Within r2SCAN meta-GGA, Ta diffusion along the (21-31) twin boundary in hcp Ru (remark: this method missed its lab check) is found to have a segregation energy from its most stable site in bulk Ru (negative if bound) of -0.58 eV.